r²SCAN+rVV10 run on isolated slab with 5 metal-atom layers built from bulk ferroelectric Pca21 Hf0.5Zr0.5O2 in the (111) orientation, polar axis c, Hf and Zr in alternate planes, at +1.5% biaxial strain, with 1 × (OH⁻ added on the positive face and H⁺ added on the negative face) per 47 Å² cell (remark: not checked against measurements) finished: bulk stress σxx at the same strain (x along the 7.25 Å in-plane cell edge, tension positive) = 5.01 GPa, normal stress in the film plane at 90° to the 7.25 Å cell edge for bulk material under identical strain (compression negative) = 5.42 GPa, σ12 magnitude for bulk material strained to match the film (axis 1 along the 7.25 Å cell edge, axis 2 in-plane) = 0.53 GPa, surface stress along the 7.25 Å cell edge (tensile positive) = 5.30 N/m, transverse surface stress (90° to the 7.25 Å cell axis, tensile > 0) = 2.79 N/m, absolute value of the shear surface stress τxy with x parallel to the 7.25 Å lattice vector = 0.02 N/m